Computed values

- NaAgPbSnCl6 (R3, No. 146): PET-OMat-S (machine-learned potential) Voigt–Reuss–Hill shear modulus 4.10 GPa, aggregate Young's modulus Y (VRH) 11.48 GPa, elastic stiffness coefficient c11 26.81 GPa, elastic stiffness coefficient c12 19.93 GPa, elastic stiffness coefficient c13 14.85 GPa, elastic stiffness coefficient c33 22.82 GPa
- B2NP (I-42d, No. 122), (001) biaxial strain, ε = -3.6%: PBEsol on HSE06 bands with spin–orbit coupling (remark: doubtful) average electron mobility in the strained plane at 300 K 839.9 cm² V⁻¹ s⁻¹, mobility of holes along the normal to the strained plane at T = 300 K 352.9 cm² V⁻¹ s⁻¹
- MgZnO2 (R3m), -1.5% biaxial strain in the (0001) plane: DFT-PBEsol unit-cell parameter a 3.180 Å, cell length c 31.85 Å, mass per unit volume 4.346 g/cm³, mean nearest-neighbor separation 1.959 Å, minimum first-shell coordination distance d_min of Zn 1.961 Å, first-shell Zn bond distance (max.) 1.969 Å
- CdLa2PbO6 (R3, No. 146): DFT-PBEsol ΔE_f -2.22 eV per atom
- Ni2PtAg3Bi6 (R-3, No. 148), (0001) biaxial strain, ε = +1%: DFT-r2SCAN mean atomic volume 23.5 Å³ per atom
- Ag2CdS4 (I41/a, No. 88): DFT-r2SCAN theoretical min. direct gap 0.319 eV
- HgMn3STe3 (C2): DFT-HSE06 net spin moment 0.00 μB/atom
- Hf2ZrS3Se3 (P3m1): rVV10 Voigt–Reuss–Hill shear modulus 23.83 GPa, aggregate Young's modulus Y (VRH) 59.02 GPa, elastic stiffness coefficient c11 123.1 GPa, elastic stiffness coefficient c12 25.77 GPa, elastic stiffness coefficient c13 11.26 GPa